DFT results

Calculations on Al-doped tetragonal (P42/nmc) HfO2 with Al on 6.25% of cation sites and compensating vacancies on 1.56% of O sites (on a (111) polar-phase template at +2% epitaxial strain, in its own energetically favored orientation, one Hf30Al2O63 quasirandom configuration) with LDA (remark: not checked against measurements; the tetragonal cell is distorted, and is tetragonal only on average) yield a shortest pseudocubic lattice parameter of 5.022 angstrom, an intermediate edge length of the pseudocubic cell of 5.031 angstrom and a maximum pseudocubic lattice parameter of 5.170 angstrom.
Calculations on the gas-phase dissociation BMe2(OEt)⁺ → BMe(OEt) + CH3⁺ with ωB97M-V//ωB97X-D3(BJ) (remark: not checked against measurements) yield a ΔE_diss(0 K) of 4.72 eV.
With a collision-limit estimate on ωB97M-V//PBE0-D3(BJ) with Lindemann falloff, we obtain for the gas-phase reaction cyclo[C(C(CH3)2)CHCHC(CH2)CHCH] → cyclo[C(C(CH2)(CH3))CHCHC(CH2)CHCH] + H (remark: not checked against measurements) a log10(k_max / s⁻¹) at 300 °C in 100 Pa N2, with k_max an upper bound on the rate constant of -8.2.
With rev-vdW-DF2, we obtain for CH3NHCH(ads) on Cu(111) an adsorbate net charge from Bader charge analysis of 0.00 e, an adsorbate-induced work function change, one adsorbate per 0.9 nm² of -1.34 eV and a highest harmonic wavenumber of the adsorbate of 3291 cm⁻¹.
Calculations on the reaction Co(C2H4)⁺(g) → Co⁺(g) + C2H4(g) with ωB97M-V//ωB97X-D3(BJ) (remark: not checked against measurements) yield a ΔE_diss(0 K) of 2.06 eV.
With r2SCAN+rVV10, we obtain for layered hexagonal (held flat) Al0.75Sc0.25N with Y on 16.7% of the cation sites (clamped to the wurtzite phase's (0001) plane at 0% biaxial strain, one quasi-random Al28Sc12Y8N48 cell) (remark: not checked against measurements) a unit-cell edge length a of 3.352 angstrom and a c of 4.654 angstrom.
With harmonic transition-state theory on r2SCAN+rVV10//rev-vdW-DF2, we obtain for the surface reaction CCHCCHO(ads) + O(ads) → CCHCCO(ads) + OH(ads) on Ru(10-11) (remark: the same calculation in rev-vdW-DF2 missed its lab check on barriers) a log10 of the forward rate coefficient in s⁻¹ per surface site at 200 °C, for unit coverages of the reactants of -5.2, a log10 of the forward rate coefficient in s⁻¹ per surface site at 300 °C, for unit coverages of the reactants of -2.0, a log10 of the forward rate coefficient in s⁻¹ per surface site at 400 °C, for unit coverages of the reactants of 0.2 and a log₁₀(k_−1/s⁻¹), reverse step, per site with θ = 1 for each reacting adsorbate, T = 300 °C of 1.2.
Calculations on the aqueous cleavage of the Al-O bond of [Al(OH)3-OSi(OH)3]⁻ (a cluster model of a silicate of Al) by HF (3 further explicit waters, etchant at 1 mol/L, a path on which the metal first binds the new group) with PBE0-D3(BJ)/SMD//B3LYP-D4 (remark: this method missed its lab check; the change with temperature is unreliable; the metal has fewer neighbors than in many solids, so may react far more easily than its film; the metal may hold too few waters; ωB97M-V's barriers on metals are below measured ones; forms with a further bridge, which can be much lower, were left out) yield a lg(k/s⁻¹) per bond from Eyring theory at 80 °C and c(etchant) = 1 mol/L of 3.0.